| crystal | space group | system | functional | theoretical widest gap near the Fermi level [eV] | theoretical gap between filled and empty levels [eV] |
|---|---|---|---|---|---|
| LiBaBi | P6₃/mmc | Bi-site S (SBi), 1 in 8 | WC | 0.522 | 0.000 |